r2SCAN+DMFT at 600 K with a fixed double counting, paramagnetic run on Hf2TiN2 [C2/m] finished: DMFT-calculated electronic gap of the paramagnet = 0.0 eV, m*/m_band (DMFT) = 1.07, Sommerfeld parameter γ per f.u. in dynamical mean-field theory (DMFT) = 4.6 mJ/(mol K²), largest DMFT instantaneous on-site magnetic moment (z component) = 1.51 μ_B, largest PM-state long-lived site magnetic moment along one axis calculated with DMFT = 0.10 μ_B
r2SCAN run on SrMoSiO6 [P-31c] finished: calculated density = 4.48 g cm⁻³, formation energy ΔEcp relative to the most competing phases = 186 meV/atom, cohesive energy = 5.91 eV atom⁻¹